Calculated properties

r2SCAN+rVV10 run on Ag2TeSe2S (No. 9) finished: me* = 0.45 mₑ
r2SCAN+U run on ferrobustamite (FeCa5Si6O18) finished: me* = 1.70 mₑ
r2SCAN+rVV10 run on BeLi2Br4 (No. 121) finished: me* = 0.39 mₑ
r2SCAN+U run on TaUK2O6 (No. 225) finished: me* = 2.30 mₑ